Computed values

Task: estimate the HSEsol result for a neutral Al vacancy defect in zinc-blende AlAs (simulation box of 54 atoms) (remark: doubtful).
Answer: net μ_spin per cell 3 μB

Q: What does r2SCAN+D3(BJ)-ATM give for a substitutional W impurity at the Cu site in Cu2HgSnTe4 (I-42m) (substituted fraction x = 1/8)?
A: The calculated highest occupied to lowest unoccupied eigenvalue gap is 0.000 eV.

Q: What does HSE12s give for Sr3PtGa3Ge2 (P-62m) (remark: doubtful)?
A: The DOS within ~0.2 eV of EF is 0.315 states/eV per atom.

Task: estimate the DFT-HSE06 result for MgHgSe2 (I-42d).
Answer: calculated widest gap in the density of states around EF 1.665 eV and calculated highest occupied to lowest unoccupied eigenvalue gap 1.665 eV

Q: What does DFT-r2SCAN give for a neutral Pt vacancy defect (site 3 of 4) in Pt9Sn2Bi (P4/mmm) (simulation box of 24 atoms)?
A: The DOS within ~0.4 eV of EF is 0.443 states/eV per atom.

Task: estimate the DFT-r2SCAN result for ZrIr2Ni (P4/mmm).
Answer: DOS within ~0.4 eV of EF 0.740 states/eV per atom

Q: What does DFT-HSE06 give for a substitutional Ga impurity at the Al site (site 3 of 7) in Al7P2AsSb4 (R3m) (substituted fraction x = 1/28)?
A: The calculated widest gap in the density of states around EF is 1.038 eV and the calculated highest occupied to lowest unoccupied eigenvalue gap is 1.038 eV.

Task: estimate the evGW0@r2SCAN result for Mg2CdZnSe4 (Cm).
Answer: calculated widest gap in the density of states around EF 2.913 eV and calculated highest occupied to lowest unoccupied eigenvalue gap 2.913 eV